When neutral oxygen at an interstitial site in AgCuAl₆ [Fm-3m] (supercell size: 32 atoms, reference: pure elements) is calculated with hybrid DFT (HSE06) (remark: doubtful: it includes the strain energy of another functional's geometry), the formation energy is -3.32 eV.